Computed values

The ligand transfer F* + AlH(CH3)2 → H* + AlF(CH3)2, which hands H to a top Al atom (originally bonded to 2 O and 2 F) on fluorinated α-phase Al$_{2}$O$_{3}$(0001) with 10.2 F per square nanometre (surface unit cell of 1.37 nm²) was studied in r2SCAN+rVV10 (remark: the saddle may be that of another motion; the starting site has a lower form), where its Bader charge of the reacting F at the TS equals -0.94 e and its Bader charge of the reacting H at the TS equals -0.74 e.
Within r2SCAN+rVV10, the ligand transfer F* + Si(CH3)3(NMe2) → NMe2* + SiF(CH3)3, which hands NMe2 to a top Al atom (originally bonded to 5 F) on fivefold-coordinated site on the α-AlF$_{3}$ (01-12) surface (surface unit cell of 1.92 nm²) is found to have a Bader charge of the reacting F at the TS of -0.92 e, a Bader charge of the reacting Si at the TS of 2.91 e and a Bader charge of the reacting N at the TS of -1.36 e.